DFT results

Compound  System  Functional  Remark  Initial-state O 1s binding-energy shift (relative to its element's mean in the defect-free film) [eV]  Initial-state O 1s binding-energy shift (relative to the same atom without the defect) [eV]
amorphous InGaZnO4  O atom (bonded to 1 In, 1 Ga and 2 Zn; 2.68 Å from the defect) at interstitial H (charge -1; as H on metal; nearest metals Zn at 1.7 Å, In at 1.8 Å, Ga at 2.9 Å, Zn at 3.0 Å and In at 3.2 Å)  r2SCAN  not checked against measurements; a learned potential made the glass; usually not the lowest form at this charge; includes a lasting rearrangement of the glass; without the cell's charged background, about 0.2 eV higher per unit of positive charge; with the core hole its sign may differ  0.26  -0.11